First-principles data

crystal  system  theory  remark  maximum depth d$_{max}$ of Ar below the topmost host atom (negative above it) [angstrom]  projectile–Mo d$_{min}$ over the whole run [angstrom]  projectile–O d$_{min}$ over the whole run [angstrom]  maximum E$_{recoil}$ over all Mo atoms of the slab [eV]  maximum E$_{recoil}$ over all O atoms of the slab [eV]
Mo(110)-(2×1)-O, 0.5 ML O in threefold hollow sites  one impact of a neutral 15 eV Ar atom, incident along the normal, on a line that passes 0.97 Å from Mo 0.1 Å below the top and 1.70 Å from Mo at the top, slab at 0 K  r2SCAN molecular dynamics  one trajectory, not a mean  -1.12  1.77  2.53  4.55  0.21